According to PBE, monoclinic HfNb<sub>3</sub>Si<sub>3</sub>Ge (Pm) has a calculated density of 7.845 g/cc, an average distance from each atom to its closest neighbor of 2.548 angstrom, a unit cell dimension a of 5.126 angstrom, a lattice parameter b of 3.777 angstrom, a c lattice constant of 6.715 angstrom and a lattice angle β of the conventional cell of 90.49 degrees.